## the gas-phase reaction GeH2Cl2 → GeH2Cl + Cl
a collision-limit estimate on ωB97M(2)//PBE0-D3(BJ) results
remark: not checked against measurements
log₁₀ of the upper-bound high-pressure-limit rate coefficient in s⁻¹ at 200 °C: -27.1
log₁₀ of the upper-bound high-pressure-limit rate coefficient in s⁻¹ at 300 °C: -19.4
log₁₀ of the upper-bound high-pressure-limit rate coefficient in s⁻¹ at 400 °C: -14.0